Simulation summary

compound & symmetry & functional & ΔH$_{f}$ [eV per atom] \\
\hline
Pd$_{3}$Zn & Pm$\bar{3}$m & r²SCAN & -0.3 \\
Bi$_{3}$In$_{5}$Se$_{12}$ & Ia$\bar{3}$d & HSEsol & -0.5 \\
LiTaSiO$_{5}$ & P2$_{1}$/c & r²SCAN & -3.0 \\
BiNbO4 & Pbcn & r2SCAN+rVV10 & -2.3 \\